First-principles data

Q: What does GGA-PBE give for BaFe2P2O8 (100) (P-1) (4.0 Å film)?
A: The net moment is 0.62 μB per atom.

Task: estimate the GGA-PBE result for the (010) surface of FeCoNi (Imm2) (8.8 Å film).
Answer: net moment 1.72 μB per atom

Task: estimate the GGA-PBE result for the (100) surface of PdNi (C2/m) (4.3 Å film).
Answer: net moment 0.59 μB per atom

In experiments on CoFe (ordered CsCl type, Pm-3m), the saturation moment per atom is 2.5 μB (298 K, atomically ordered, approximate value).
Q: What does WC give for CoFe (Cmmm)?
A: The net moment is 2.11 μB per atom.